{"formula": "Y2CuAl", "sg": "P4/mmm", "xc": "r²SCAN", "volume [Å³ per atom]": 22.2}